Q: What does DFT (LDA) give for Ir substituting for Cu in chalcopyrite CuAlSe2 [I-42d] (1 in 10)?
A: The net spin magnetization integrated over the cell is 1.998 μ_B and the largest on-site spin moment is 0.973 μ_B.

Task: estimate the DFT-r2SCAN result for a Pb substitutional on Tl (PbTl) in trigonal PdTl2F6 [P-3m1, no. 164] (1 out of 6).
Answer: net spin magnetization integrated over the cell 1 μ_B and largest on-site spin moment 0.221 μ_B

Task: estimate the N12 result for Cr substituting for In in In2S3 [R-3c] (1 in 12).
Answer: net spin magnetization integrated over the cell 2.994 μ_B and largest on-site spin moment 2.685 μ_B

Q: What does DFT-r2SCAN give for Se substituting for Si (11-fold site) in Fe3Al2Si3 [P-1] (1 in 12)?
A: The net spin magnetization integrated over the cell is 2 μ_B and the largest on-site spin moment is 0.743 μ_B.

Q: What does BEEF-vdW give for a neutral Ca vacancy (VCa) in monoclinic CaP2N4 [Cc, no. 9] (28-atom supercell) (remark: doubtful)?
A: The net spin magnetization integrated over the cell is 0.439 μ_B and the largest on-site spin moment is 0.152 μ_B.

Q: What does DFT-PBEsol give for Br substituting for S in MgAg2TiS4 [I-4] (1 in 16) (remark: doubtful: the moment doesn't fit the electron count, so bands are partly filled on this k-mesh)?
A: The net spin magnetization integrated over the cell is 0.816 μ_B and the largest on-site spin moment is 0.417 μ_B.

Task: estimate the optPBE-vdW result for P substituting for O (next to 2 Ba and 2 La) in BaLa2O4 [Cmcm] (12.5% P) (remark: doubtful).
Answer: net spin magnetization integrated over the cell 0.143 μ_B and largest on-site spin moment 0.050 μ_B

Q: What does DFT (LDA) give for As substituting for O (4-fold site) in In2Ge2O7 [Fd-3m] (1 in 28)?
A: The net spin magnetization integrated over the cell is 1 μ_B and the largest on-site spin moment is 0.327 μ_B.

Q: What does HISS give for a neutral O vacancy (VO) (site 7 of 8) in monoclinic CaLa3Fe4O12 [Pm, no. 6] (40-atom supercell)?
A: The net spin magnetization integrated over the cell is 40 μ_B and the largest on-site spin moment is 4.239 μ_B.

Q: What does WC give for a Br substitutional on F (BrF) in trigonal LiSrCuF6 [P312, no. 149] (1 out of 18)?
A: The net spin magnetization integrated over the cell is 6 μ_B and the largest on-site spin moment is 1.109 μ_B.

Task: estimate the TASK result for V substituting for Hf (next to 2 S and 4 Se) in a sheet of Hf2Zr3S7Se3 (1 in 4).
Answer: net spin magnetization integrated over the cell 1 μ_B and largest on-site spin moment 1.434 μ_B

Q: What does DFT-PBEsol give for neutral As on the Mn site (AsMn) in monoclinic H2MnAsO5 [C2/c, no. 15] (36-atom supercell) (remark: not the ground state)?
A: The net spin magnetization integrated over the cell is 12 μ_B and the largest on-site spin moment is 3.288 μ_B.

Task: estimate the DFT-PBEsol result for a neutral As vacancy (VAs) in hexagonal Ba2Ag2AsSb [P-6m2, no. 187] (24-atom supercell) (remark: doubtful).
Answer: net spin magnetization integrated over the cell 0.489 μ_B and largest on-site spin moment 0.017 μ_B

Q: What does MGGAC give for a Zn substitutional on Co (ZnCo) (site 3 of 7) in trigonal FeCo7Ni2 [P3m1, no. 156] (with 14.3% zinc) (remark: doubtful)?
A: The net spin magnetization integrated over the cell is 14.46 μ_B.

Q: What does r2SCAN+D3(BJ)-ATM give for a Si substitutional on O (SiO) in burnt lime (CaO) (1 out of 16)?
A: The net spin magnetization integrated over the cell is 2 μ_B and the largest on-site spin moment is 0.890 μ_B.

Task: estimate the DFT-r2SCAN result for a F substitutional on O (F_O) (site 2 of 3) in monoclinic barium metavanadate (BaV2O6) [C2/m, no. 12] (1 out of 36).
Answer: net spin magnetization integrated over the cell 1 μ_B and largest on-site spin moment 0.519 μ_B